DFT results

When the reaction Mo(PhEt)2(g) + 16 HCOOH(g) → Mo(s) + 32 CO(g) + 26 H2(g) (PhEt: ethylbenzene) is calculated with rev-vdW-DF2 (remark: this method missed its lab check, putting depositions too far uphill), the electronic reaction energy ΔEr is 40.22 eV, the reaction Gibbs energy at 200 °C with all gaseous species at partial pressures of 1 bar is 6.08 eV, the reaction Gibbs energy at 300 °C with all gaseous species at partial pressures of 1 bar is 0.39 eV and the reaction Gibbs energy at 400 °C with all gaseous species at partial pressures of 1 bar is -5.34 eV. We ran RPBE//rev-vdW-DF2 on the reaction NiCp(NO)(g) + AlH(CH3)2(g) → NiAl(s) + CpH(g) + HCN(g) + CO(g) + 5/2 H2(g) (remark: this method missed its lab check, putting depositions too far uphill) and found that its electronic reaction energy ΔEr is -0.26 eV, its reaction Gibbs energy at 200 °C with all gaseous species at partial pressures of 1 bar is -2.68 eV, its reaction Gibbs energy at 300 °C with all gaseous species at partial pressures of 1 bar is -3.10 eV and its reaction Gibbs energy at 400 °C with all gaseous species at partial pressures of 1 bar is -3.51 eV.